Computed values

Compound & System & Theory & Remark & Result \\
\hline
SiO$_2$(101) (α-cristobalite, 4.9 single silanols/nm²) & band of the O-H stretch of OH bonded to Si (one mode per cell) at the reacting site after the step O-H* + MoOCl4 → O-MoOCl3* + HCl, supercell cross-section 1.6 nm² & DFT (PBEsol) & the product may have lower forms & average length of the bonds undergoing the stretching vibration 0.973 Å \\
(NH$_2$ + H)/AlN(10-10) at full coverage (one NH$_2$ atop each surface Al, one H atop each surface N) & band of the antisymmetric Al-N stretch of NH bonded to three Al (mixed with the skeletal bend at NH bonded to three Al; one mode per cell) at the reacting site after the step N-H* + HfCl4 → N-HfCl3* + HCl, supercell cross-section 0.9 nm² & r2SCAN+rVV10 & the product may have lower forms & average length of the bonds undergoing the stretching vibration 1.876 Å \\
Si(001)-(2×1) slab with the remaining surface sites passivated by hydrogen & band of the Si-H stretch of SiH bonded to Ge and two Si (one mode per cell) at the reacting site after the step GeH4(g) → GeH3* + H* (at the two atoms of one dimer (bare Si and bare Ge)), supercell cross-section 2.4 nm² & r2SCAN+rVV10 & the product may have lower forms & average length of the bonds undergoing the stretching vibration 1.492 Å; interatomic force constant along the bond axis, from the Cartesian Hessian 16.1 eV/Å² \\
clean β-Si$_3$N$_4$(0001) surface & band of the antisymmetric C-H stretch of CH3 bonded to N (the higher in wavenumber of 2 such; 4 modes per cell) at the reacting site after the step Hf(NEtMe)4 → Hf(NEtMe)3* + NEtMe*, supercell cross-section 1.5 nm² & DFT (PBEsol) & the product may have lower forms & average length of the bonds undergoing the stretching vibration 1.104 Å \\
(OH + H)/GaAs(110) at full coverage (one OH atop each surface Ga, one H atop each surface As) & band of the Ga-O stretch of OH bonded to Ga (mixed with the motion of the slab's own bonds; 6 modes per cell), supercell cross-section 1.4 nm² & r2SCAN+rVV10 & - & average length of the bonds undergoing the stretching vibration 1.822 Å; interatomic force constant along the bond axis, from the Cartesian Hessian 17.2 eV/Å² \\
clean alpha-Al$_2$O$_3$ (0001) & band of the symmetric Si-C stretch of CH3 bonded to Si (mixed with the motion of the slab's own bonds; one mode per cell) at the reacting site after the step SiMe3(NMe2) → SiMe3* + NMe2*, supercell cross-section 1.4 nm² & r2SCAN+rVV10 & the product may have lower forms & average length of the bonds undergoing the stretching vibration 1.863 Å; interatomic force constant along the bond axis, from the Cartesian Hessian 14.8 eV/Å²; weight of the assigned motion in the band 38 % \\
adsorbate-free Ru(0001) & band of the Mo-Cl stretch of Cl bonded to Mo (one mode per cell) at the reacting site after the step MoO2Cl2 → MoOCl2* + O*, supercell cross-section 1.0 nm² & r2SCAN+rVV10 & the product may have lower forms & average length of the bonds undergoing the stretching vibration 2.278 Å; interatomic force constant along the bond axis, from the Cartesian Hessian 13.0 eV/Å²; weight of the assigned motion in the band 73 % \\
OH/H-terminated Ge(100)-(2×1) (one of each per dimer, all OH on the same side of the dimer row) & band of the Mo-O stretch of O bonded to Ge and Mo (mixed with the Ge-O stretch of O bonded to Ge and Mo; one mode per cell) at the reacting site after the step O-H* + MoO2Cl2 → O-MoO2Cl* + HCl, supercell cross-section 1.3 nm² & r2SCAN+rVV10 & the product may have lower forms & average length of the bonds undergoing the stretching vibration 1.848 Å; interatomic force constant along the bond axis, from the Cartesian Hessian 22.0 eV/Å²; weight of the assigned motion in the band 65 % \\